Computed values

formula	space group	case	method	remark	smallest-magnitude principal value of the ¹⁷O hyperfine tensor [MHz]	¹⁷O principal hyperfine coupling constant (middle by magnitude) [MHz]	¹⁷O principal hyperfine coupling constant (largest in magnitude) [MHz]	A_iso^core(¹⁷O) [MHz]
monoclinic ZrO2	-	C–Ti complex (C_O–Ti_Zr), charge -1, spin 1/2, on the O site with 4 Zr at a mean 2.21 Å, about C1 symmetry, nucleus: O with 3 Zr at 2.05 to 2.17 Å, 2.98 Å from the atom with the most spin	HSE06	this charge is never the stable one	-3.40	-3.50	-13.6	2.58
α-Al2O3	R-3c	La–La complex (La_Al–La_Al), charge -1, spin 1/2, about C1 symmetry, nucleus: O with 3 Al at 1.81 to 2.01 Å and 1 La at 2.45 Å, 2.45 Å from the atom with the most spin	HSE06	-	-53.5	-53.8	-63.9	1.38
HfO2	Pca21	Ti on Hf's site next to interstitial O, charge +1, spin 1/2, about C1 symmetry, nucleus: O with 1 O at 1.31 Å, 1 Ti at 2.16 Å and 1 Hf at 2.22 Å, part of the defect and with the most spin	HSE06	this charge is never the stable one; the electron may be partly the host's own	43.0	48.0	-224	75.8